{"formula": "SnIn₃Au₂", "sg": "R3m", "xc": "r2SCAN meta-GGA", "calculated band gap [eV]": 0.00}
{"formula": "La2PdAuGe2", "sg": "P-6m2", "xc": "r2SCAN meta-GGA", "interband ε2 (3 eV)": 9.8, "interband ε2 (5 eV)": 8.3}